beta-gallium sesquioxide (space group C2/m), Cr_Ga defect, charge 0, spin 3/2, on the Ga site with 6 O at a mean 2.00 Å, about Cs symmetry, nucleus: Ga with 4 O at 1.83 to 1.86 Å, 3.3 Å from the atom with the most spin
functional: hybrid DFT (HSE06)
nuclear quadrupole coupling constant (NQCC) of gallium-69: 15.3 MHz
electric field gradient asymmetry parameter: 0.76
atomic spin population (Voronoi partitioning): 0.003 electrons
s-orbital spin population in the atom's PAW sphere: 0.001 electrons
Np↑ − Np↓ in the atom's PAW sphere: 0.002 electrons

an isolated pair of neutral K atoms, lowest electronic state found, head-on collision, by centre-of-mass energy
functional: scalar-relativistic r²SCAN
remark: not checked against measurements
distance of closest approach r0 at E = 1000 eV: 0.4686 Å
distance of closest approach r0 at E = 3000 eV: 0.3037 Å

amorphous oxide of In and Zn in the atomic ratio 1:3, H atom (neighbours Zn at 1.68 Å (which has 3 O), Zn at 1.78 Å (3 O); nearest O at 2.66 and 2.71 Å; H at 1.98 Å) with the most spin in its sphere at an O vacancy holding two H (charge +1; as two H on metals; the missing O was bonded to 1 In and 3 Zn; nearest metals Zn at 1.9 Å, Zn at 2.1 Å, Zn at 2.2 Å, In at 2.4 Å and Zn at 3.0 Å)
functional: LAK on r²SCAN geometries
remark: a learned potential made the glass; the structure isn't a minimum in HSE06; this form is never the stable one in HSE06
¹H isotropic hyperfine coupling constant: 446 MHz
¹H hyperfine coupling tensor principal component (smallest in magnitude): 445 MHz
principal hyperfine parameter Aii of ¹H (second largest in magnitude): 446 MHz
¹H hyperfine interaction along the principal axis of strongest coupling: 449 MHz

Ir(cyclo[CCHCHCHCH]) adsorbed on Si-terminated IrSi(011) (axes b < a < c)
functional: rev-vdW-DF2
adsorbate net charge from Bader charge analysis: -0.86 e
work function shift on adsorption at 1 adsorbate per 1.57 nm²: -0.58 eV
highest unscaled harmonic adsorbate frequency ω_max: 3156 cm^-1

one O2 molecule on free-standing graphene with a six-atom hole (one ring) whose 6 rim atoms are replaced by N, at the transition state for passing through
functional: HSE06-D3(BJ) on r²SCAN+rVV10 geometries
net spin moment: 2 μ_B

bare Cu(111) slab, reaction Hf(NO3)4 → HfN4O12* (with its ring open) at a full inhibitor layer of aniline (bound by aniline → C6H6N* + ½ H2; 5.4 per nm²), simulation cell cross-section 1.48 nm²
functional: optB88-vdW//r²SCAN+rVV10
remark: not checked against measurements; a surface atom is drawn up, over an unknown barrier
reaction energy with the products still adsorbed, referenced to the separated reactants: -0.31 eV

HF2⁻-mediated Ge–O bond scission in the GeO2 model cluster Ge(OH)2F-OGe(OH)3 in water, microsolvated by 3 extra waters, 1 mol/L etchant, associative route
functional: ωB97M-V/SMD//B3LYP-D4
remark: this method missed its lab check
free energy of the Ge–O bond-breaking transition state TS4 relative to the isolated reactants at 25 °C: -9.6 kJ/mol
Gibbs free energy change from the separated reactants to the product complex at 25 °C: -32.3 kJ/mol

isolated system of one neutral titanium atom and one neutral ruthenium atom, lowest state found, E_int/Vnn, with Vnn the nuclear repulsion energy
functional: scalar-relativistic r²SCAN
remark: not checked against measurements
φ(r = 0.25 Å): 0.179
φ(r = 0.3 Å): 0.143
φ(r = 0.35 Å): 0.111
φ(r = 0.4 Å): 0.0887
φ(r = 0.45 Å): 0.0717
φ(r = 0.5 Å): 0.0586

GaMe3 adsorbed on TiN(111), with a full layer of O in the places of the next N, coverage 1.08 per nm², reacted: split into GaC2H6 (on O) and CH3 (on Ti), 1 Ga-C bond opened
functional: rev-vdW-DF2
remark: not checked against measurements; an idealized termination; other products may be lower
E_ads for reactive adsorption from the gas phase (negative if exothermic): -0.91 eV

gas-phase DI channel e⁻ + BiH2 → 2e⁻ + BiH⁺ + H
functional: B2GP-PLYP-D3(BJ)//ωB97X-D3(BJ)
remark: not checked against measurements
thermochemical threshold at 0 K: 10.07 eV

gas-phase reaction SiCl3(NEtMe) → SiCl3(NHMe) + C2H4
functional: PBE0-D3(BJ)
remark: not checked against measurements
heat of reaction at 298 K (ΔH, negative if exothermic): 90.5 kJ/mol
reaction entropy ΔSr (298 K, 1 bar): 169 J/(mol K)

amorphous oxide of In and Ga in the atomic ratio 2:1, O atom (bonded to 2 In and 1 Ga at 1.91 to 2.19 Å), quenched, defect-free, sample ID 1
functional: DFT (r2SCAN)
remark: such values missed their lab check; a learned potential made the glass
¹⁷O C_Q: 4.55 MHz
quadrupolar asymmetry parameter ηQ: 0.39

the gas-phase dissociative ionization e⁻ + ScH(OMe)2 → Sc(OMe)2 + H⁺ + 2 e⁻
functional: r²SCAN-D4//ωB97X-D3(BJ)
remark: not checked against measurements
thermochemical threshold at 0 K: 16.56 eV

gas-phase ion-pair formation e⁻ + MgEt2 → MgEt⁺ + C2H5⁻ + e⁻
functional: B2GP-PLYP-D3(BJ)//ωB97X-D3(BJ)
remark: not checked against measurements
thermochemical threshold at 0 K: 9.00 eV

(-111)-oriented monoclinic HfO2 after surface hydroxylation (2.3 × 10¹⁴ terminal and 2.3 × 10¹⁴ bridging OH groups/cm²), Cl atom (in Cl2HHfO; bonded to Hf, and to Hf of the surface) of the adsorbed product of the step O-HfCl3* + H2O → O-HfCl2(OH)* + HCl (earlier: HfCl4 binds at O-H and loses Cl as HCl), coverage 0.76 × 10¹⁴ cm⁻²
functional: PBEsol ΔSCF on r²SCAN+rVV10 geometries
remark: its lab check passed, but had no case like this; the product may have lower forms
Cl 2p3/2 core-electron binding energy (CEBE) from the adsorbate-free substrate's vacuum level on a scale anchored to one measured line: 203.69 eV

WSi2 (tungsten silicide) (space group I4/mmm), C11b phase, under uniaxial compressive stress along [001]
functional: DFT (r2SCAN)
remark: past the first instability in r2SCAN
elastic strain energy per atom under a compressive strain of 30%: 4779.6 meV atom⁻¹